Calculated properties

1. diamond (carbon), substitutional Tc (Tc_C), charge +1, spin 1, about Td symmetry, nucleus: C with 4 C at 1.54 Å, 3.57 Å from the atom with the most spin, mean of 6 alike: PBEsol on HSE06 geometries isotropic ¹³C hyperfine coupling a 0.06 MHz, axial ¹³C hyperfine coupling b (A∥ = a + 2b) 0.43 MHz, net spin on the atom (in its Voronoi cell) 0.000 electrons
2. 3C-silicon carbide, Rh dopant on a Si site (Rh_Si), 3C polytype, charge -1, spin 1, about Cs symmetry, nucleus: C with 4 Si at 1.88 to 1.90 Å, 4.76 Å from the atom with the most spin, mean of 4 alike, the lower in isotropic coupling's size of 2 such: PBEsol on HSE06 geometries (remark: the ground state is unsure) isotropic ¹³C hyperfine coupling a 6.93 MHz, axial ¹³C hyperfine coupling b (A∥ = a + 2b) 0.31 MHz, net spin on the atom (in its Voronoi cell) 0.008 electrons